First-principles data

an isolated AlN(10-10) slab of 6 cation planes built from the P6_3mc wurtzite phase ((2×1) cell, 4 H2O(ads)/31 Å² on each side) was studied in r²SCAN on r²SCAN+rVV10 geometries (remark: not checked against measurements), where its energy relative to the bulk wurtzite (P63mc) phase and free H2O at 0 K equals -419.2 meV per cation.